DFT results

* bare Ru(10-10), reaction Hf(NMe2)4 → C8H23HfN4* + H* (by C-H scission; Hf(NMe2)4 = tetrakis(dimethylamido)hafnium) at a full inhibitor layer of (dimethylamino)trimethylsilane (bound by SiMe3(NMe2) → SiC5H14N* + ½ H2; 2.2 per nm²), less one molecule per cell,, 0.92 nm² cell: r2SCAN+rVV10 (remark: not checked against measurements; r2SCAN+rVV10's magnetism here may be an artefact) transition-state energy (relative to the separated reactants) -0.90 eV, shift of the transition-state energy by the inhibitor (inhibited less uninhibited surface, each at its best site) 3.44 eV, reaction energy (from the separated reactants to the adsorbed products) -1.80 eV
* amorphous SiO2 surface with an OH density of 4.1 nm⁻², reaction O-[C3H9Si]* + Ru(EtCp)(NC4H4) → O-Ru(NC4H4)* + [C3H9Si]EtCp (Ru(EtCp)(NC4H4) = (ethylcyclopentadienyl)(pyrrolyl)ruthenium) at a full inhibitor layer of (dimethylamino)trimethylsilane (bound by SiMe3(NMe2) + H* → SiC3H9* + C2H7N; 2.8 per nm²), slab cell with a surface area of 1.45 nm²: HSE06-D3(BJ)//r2SCAN+rVV10 (remark: not checked against measurements; from a constrained structure, not a true saddle; one patch of a glass that a learned potential made; the slab has a lower form) transition-state energy (relative to the separated reactants) 4.15 eV, activation barrier (from the adsorbed state) 4.83 eV
* clean TiN(100), reaction Ru(EtCp)2 → C14H17Ru* + H* (by C-H scission, on the surface's metal atoms; Ru(EtCp)2 = bis(ethylcyclopentadienyl)ruthenium) at a full inhibitor layer of methanesulfonic acid (bound by MeSO3H → CH3SO3* + ½ H2; 5.6 per nm²), slab cell with a surface area of 1.78 nm²: optB88-vdW//r2SCAN+rVV10 (remark: not checked against measurements; a surface atom is drawn up, over an unknown barrier; from a constrained structure, not a true saddle; its electronic state is in doubt) transition-state energy (relative to the separated reactants) 5.91 eV, activation barrier (from the adsorbed state) 6.77 eV, shift of the transition-state energy by the inhibitor (inhibited less uninhibited surface, each at its best site) 5.70 eV
* bare Cu(111), reaction [C5H4N]* + Ru(chd)(CO)3 → [C5H4N]Ru(chd)(CO)2* + CO (Ru(chd)(CO)3 = tricarbonyl(1,3-cyclohexadiene)ruthenium) at a full inhibitor layer of pyridine (bound by pyridine → C5H4N* + ½ H2; 4.7 per nm²), 1.48 nm² cell: r2SCAN+rVV10 (remark: not checked against measurements; a surface atom is drawn up, over an unknown barrier; from a constrained structure, not a true saddle) transition-state energy (relative to the separated reactants) 3.17 eV, activation barrier (from the adsorbed state) 3.62 eV
* NiSi(010) (bare, space group Pnma, shortest axis b), reaction Ru(EtCp)2 → Ru(EtCp)* + EtCp* (Ru(EtCp)2 = bis(ethylcyclopentadienyl)ruthenium), slab cell with a surface area of 1.13 nm²: optB88-vdW//r2SCAN+rVV10 (remark: r2SCAN+rVV10 missed its lab check on barriers; a higher saddle may lie on the way; crowded by its periodic images; the slab has a lower form) transition-state energy (relative to the separated reactants) -1.61 eV
* amorphous MoO3 with 4.1 OH per nm² (a model of molybdenum's native oxide), reaction O-H* + Ru(tmm)(CO)3 → O-Ru(CO)3(tmm·H)* (Ru(tmm)(CO)3 = tricarbonyl(trimethylenemethane)ruthenium) at a full inhibitor layer of aniline (bound by aniline + OH* → C6H6N* + H2O; 2.7 per nm²), less one molecule per cell,, 1.46 nm² cell: optB88-vdW//r2SCAN+rVV10 (remark: not checked against measurements; from a constrained structure, not a true saddle; one patch of a glass that a learned potential made) transition-state energy (relative to the separated reactants) -0.05 eV, activation barrier (from the adsorbed state) 1.17 eV, shift of the transition-state energy by the inhibitor (inhibited less uninhibited surface, each at its best site) -0.05 eV
* bare W(110), reaction Mo(NtBu)2(NMe2)2 → Mo(NtBu)(NMe2)2* + NtBu* (Mo(NtBu)2(NMe2)2 = bis(tert-butylimido)bis(dimethylamido)molybdenum) at a full inhibitor layer of aniline (bound by aniline → C6H6N* + ½ H2; 2.7 per nm²), less one molecule per cell,, 1.48 nm² cell: optB88-vdW//r2SCAN+rVV10 (remark: not checked against measurements; from a constrained structure, not a true saddle) transition-state energy (relative to the separated reactants) 1.14 eV, activation barrier (from the adsorbed state) 2.50 eV, shift of the transition-state energy by the inhibitor (inhibited less uninhibited surface, each at its best site) 5.64 eV
* HfO2 (amorphous, bare surface), reaction [C6H7N]* + HfCl4 → [C6H7N]·HfCl4* at a full inhibitor layer of aniline (bound by aniline → C6H6N* + H*; 1.7 per nm²), slab cell with a surface area of 1.19 nm²: r2SCAN+rVV10 (remark: not checked against measurements; an unconfirmed saddle; one patch of a glass that a learned potential made) transition-state energy (relative to the separated reactants) -0.94 eV, activation barrier (from the adsorbed state) 1.41 eV
* hydroxylated rutile SnO2(110) carrying 4.7 terminal OH per nm² and 4.7 bridging OH per nm², reaction O-H* + MoO2Cl2 → O-MoO2Cl* + HCl at a full inhibitor layer of (dimethylamino)trimethylsilane (bound by SiMe3(NMe2) + H* → SiC3H9* + C2H7N; 2.3 per nm²), less one molecule per cell,, slab cell with a surface area of 1.29 nm²: rev-vdW-DF2//r2SCAN+rVV10 (remark: not checked against measurements; sensitive to the slab's thickness) transition-state energy (relative to the separated reactants) 0.06 eV, activation barrier (from the adsorbed state) 0.64 eV, shift of the transition-state energy by the inhibitor (inhibited less uninhibited surface, each at its best site) 0.03 eV, reaction energy (from the separated reactants to the adsorbed products) -0.25 eV, reaction energy (from the separated reactants to the separated products) 0.02 eV
* a-Si3N4 surface bearing 4.3 NH2 groups and 4.3 NH groups per nm², reaction N-[C6H12BO2]* + HfCl4 → N-HfCl3* + [C6H12BO2]Cl at a full inhibitor layer of pinacolborane (bound by HBpin + H* → BC6H12O2* + H2; 1.7 per nm²), less one molecule per cell,, slab cell with a surface area of 1.16 nm²: rev-vdW-DF2//r2SCAN+rVV10 (remark: not checked against measurements; its edge-sharing tetrahedra may be unusually reactive; one patch of a glass that a learned potential made; the slab has a lower form) transition-state energy (relative to the separated reactants) 0.53 eV, activation barrier (from the adsorbed state) 2.32 eV, reaction energy (from the separated reactants to the adsorbed products) -0.27 eV, reaction energy (from the separated reactants to the separated products) 0.38 eV
* Mo(110)-(2×1)-O (0.5 ML, threefold hollow sites), reaction [C4H9S]* + Hf(NMe2)4 → NMe2* + [C4H9S]Hf(NMe2)3 (Hf(NMe2)4 = tetrakis(dimethylamido)hafnium) at a full inhibitor layer of butanethiol (bound by BuSH → C4H9S* + ½ H2; 5.0 per nm²), slab cell with a surface area of 1.82 nm²: rev-vdW-DF2//r2SCAN+rVV10 (remark: not checked against measurements; from a constrained structure, not a true saddle) transition-state energy (relative to the separated reactants) 3.32 eV, activation barrier (from the adsorbed state) 3.93 eV
* Si0.5Ge0.5(100) with OH on each dimer's Si and H on its Ge, on alternate sides of the row, reaction Ru(tmm)(CO)3 → Ru(tmm)(CO)2* + CO (Ru(tmm)(CO)3 = tricarbonyl(trimethylenemethane)ruthenium) at a full inhibitor layer of (dimethylamino)trimethylsilane (bound by SiMe3(NMe2) + H* → SiC3H9* + C2H7N; 3.3 per nm²), less one molecule per cell,, slab cell with a surface area of 1.22 nm²: optB88-vdW//r2SCAN+rVV10 (remark: not checked against measurements; a spectator ligand has slipped on or left its metal; from a constrained structure, not a true saddle; one random arrangement of the alloy; the constraint may raise the top; the true top may be higher) transition-state energy (relative to the separated reactants) 1.23 eV, activation barrier (from the adsorbed state) 1.97 eV, shift of the transition-state energy by the inhibitor (inhibited less uninhibited surface, each at its best site) 0.36 eV
* clean NiAl(110), reaction Hf(NMe2)4 → Hf(NMe2)3* + NMe2* (Hf(NMe2)4 = tetrakis(dimethylamido)hafnium) at a full inhibitor layer of butanethiol (bound by BuSH → C4H9S* + ½ H2; 6.5 per nm²), slab cell with a surface area of 0.92 nm²: r2SCAN+rVV10 (remark: not checked against measurements; a surface atom is drawn up, over an unknown barrier; an inhibitor lifts off the surface, over an unknown barrier; an unconfirmed saddle; includes a rearrangement of the surface) transition-state energy (relative to the separated reactants) 1.69 eV, shift of the transition-state energy by the inhibitor (inhibited less uninhibited surface, each at its best site) 3.44 eV
* wurtzite ZnO(0001) surface hydroxylated with 5.6 OH/nm² at bridging sites, reaction O-[C3H9Si]* + Hf(NMe2)4 → O-Hf(NMe2)3* + [C3H9Si]NMe2 (Hf(NMe2)4 = tetrakis(dimethylamido)hafnium) at a full inhibitor layer of (dimethylamino)trimethylsilane (bound by SiMe3(NMe2) + H* → SiC3H9* + C2H7N; 2.8 per nm²), less one molecule per cell,, slab cell with a surface area of 1.44 nm²: rev-vdW-DF2//r2SCAN+rVV10 (remark: not checked against measurements; an unconfirmed saddle; the polar slab has an unscreened field) transition-state energy (relative to the separated reactants) 0.14 eV, activation barrier (from the adsorbed state) 1.41 eV
* clean platinum (111) surface, reaction Ru(tmm)(CO)3 → C7H5O3Ru* + H* (by C-H scission; Ru(tmm)(CO)3 = tricarbonyl(trimethylenemethane)ruthenium) at a full inhibitor layer of acetic acid (bound by AcOH → C2H3O2* + ½ H2; 7.2 per nm²), less one molecule per cell,, slab cell with a surface area of 1.67 nm²: optB88-vdW//r2SCAN+rVV10 (remark: not checked against measurements; the top may be a constrained point on the way into the layer) transition-state energy (relative to the separated reactants) 1.86 eV, shift of the transition-state energy by the inhibitor (inhibited less uninhibited surface, each at its best site) 4.07 eV
* Al2O3 (amorphous, bare surface), reaction Ru(tmm)(CO)3 → Ru(tmm)(CO)2* + CO (Ru(tmm)(CO)3 = tricarbonyl(trimethylenemethane)ruthenium) at a full inhibitor layer of (dimethylamino)trimethylsilane (bound by SiMe3(NMe2) → SiC4H12N* + CH3*; 0.9 per nm²), slab cell with a surface area of 1.11 nm²: HSE06-D3(BJ)//r2SCAN+rVV10 (remark: not checked against measurements; an unconfirmed saddle; one patch of a glass that a learned potential made) transition-state energy (relative to the separated reactants) 0.74 eV, activation barrier (from the adsorbed state) 1.75 eV, shift of the transition-state energy by the inhibitor (inhibited less uninhibited surface, each at its best site) 0.85 eV